Calculated properties

[r²SCAN] orthorhombic CuAlSiO₄ [I2₁2₁2₁], at a pressure of 3 GPa: mean electron mass = 0.46 m_e
[SCAN] half-Heusler ThNiSn: mean electron mass = 0.31 m_e
[PBEsol] orthorhombic tantalum pentoxide [Pmm2], uniaxially strained by -1% along [100]: mean electron mass = 0.55 m_e
[LDA] tetragonal stannous fluoride, uniaxially strained by +1.5% along [001]: mean electron mass = 0.64 m_e
[PBE+D4] rhombohedral zinc selenide [R3m]: mean electron mass = 0.10 m_e; vs measured: ZnSe (cubic, F-43m): electron mass 0.17 m_e
[PBEsol] Ge5Si7 [Cm], +0.5% biaxial strain in the (001) plane: mean electron mass = 0.27 m_e
[PBEsol] PbZr3O4Cl6 [Fm-3m], at 12 GPa: mean electron mass = 0.48 m_e
[r²SCAN+D3(BJ)] tetragonal GaAl₂SbAs₂ [I4̄m2]: mean electron mass = 0.19 m_e
[LDA] tetragonal scandium tantalate [P4̄m2], at a pressure of 5 GPa (remark: doubtful): mean electron mass = 0.61 m_e
[GLLB-SC] In₃AlGa₂Se₆, two-dimensional (2D) nanosheet, biaxial in-plane strain ε = +4.8%: mean electron mass = 0.20 m_e
[PBEsol] CsPbCl₂Br perovskite [P4/mmm], -3% axial strain along [100] at fixed cross-section: mean electron mass = 0.19 m_e
[PBEsol] γ-silicon nitride, -2.4% (001) biaxial strain: mean electron mass = 0.38 m_e; vs measured: Si3N4 (amorphous): electron mass 0.5 m_e (film, approximate value)
[LDA] tetragonal ZrSi₅N₈ [I4̄] (remark: doubtful): mean electron mass = 1.12 m_e
[PBE] monoclinic In₄GaAl₃N₈ [Cm]: mean electron mass = 0.13 m_e
[PBE+D3(BJ)] orthorhombic LiBiI₄ [Imma], (001) biaxial strain, ε∥ = +1%, ε⊥ = 0: mean electron mass = 0.39 m_e
[PBEsol] orthorhombic GeSi₂O₆ [C222]: mean electron mass = 0.54 m_e
[PBE] GaNbO4 [P-4m2] (remark: doubtful): mean electron mass = 0.73 m_e
[AM05] trigonal Lu₂YSc₃O₉ [P3m1], +3% (0001) biaxial strain: mean electron mass = 1.57 m_e
[GLLB-SC] orthorhombic Sc₃InN₄ [Cmmm], uniaxially strained by +2% along [001]: mean electron mass = 0.44 m_e
[rev-vdW-DF2] rhombohedral GeSnBr₂I₂ [R3m], uniaxially strained by +2.4% along [11̄00]: mean electron mass = 0.37 m_e
[PBEsol] rhombohedral lithium aluminum disulfide [R3m], at the lattice parameters of LiAlSe₂: mean electron mass = 0.26 m_e
[PBEsol] tetragonal germanium disulfide [I4̄2d], -1.5% (110) biaxial strain: mean electron mass = 0.79 m_e
[LDA] Zn5S3Se2 [Cm], +3% uniaxial strain along [001], other dimensions held: mean electron mass = 0.11 m_e
[PBEsol] tetragonal Al₅P₄As [I4̄] (remark: doubtful): mean electron mass = 0.32 m_e